First-principles data

Task: estimate the r2SCAN meta-GGA result for As at the Σ5 (210)[001] symmetric tilt grain boundary in bcc Mo (substituting for Mo 0.3 Å from the boundary plane, one solute atom per 0.89 nm²) (remark: this method missed its lab check).
Answer: segregation energy ΔE_seg from a bulk Mo substitutional site (negative if bound) -1.61 eV

Task: estimate the r2SCAN meta-GGA result for the Mo(110)/BCC Ta(110) coincidence interface doped with Pt (on the most compressed Mo site, 1 solute/0.63 nm², 9:8 surface cells, twisted by 19.5°, Ta strained by 1.1% and 1.1% in plane) (remark: not checked against measurements; an idealized interface, with no sites tried inside the Ta; an atom of the conductor has entered the other material).
Answer: segregation energy ΔE_seg from a bulk Mo substitutional site (negative if bound) 0.22 eV

Q: What does r2SCAN meta-GGA give for Zr at the coincidence interface of Mo(110) with Ru(0001) (substituting on the most open Mo site, one solute atom per 1.05 nm², matched at 15:16 surface cells, rotated by 24.7°, Ru strained by 3% and 0.9%) (remark: not checked against measurements; an idealized interface, with no sites tried inside the Ru)?
A: The segregation energy ΔE_seg from a bulk Mo substitutional site (negative if bound) is -0.38 eV.

Q: What does DFT (PBEsol) give for Sn at the Mo/TaN coincidence phase boundary, (110) plane of Mo against the Ta-terminated (0001) plane of WC-type TaN (area per solute 1.05 nm², supercell with 15:14 surface cells, rotation angle 0.4°, in-plane strains in TaN of 1.4% and -0.7%) (remark: not checked against measurements; an idealized interface, with no sites tried inside the TaN)?
A: The segregation energy at the most stable site, relative to a substitutional site in bulk Mo (negative = favorable segregation) is -0.42 eV.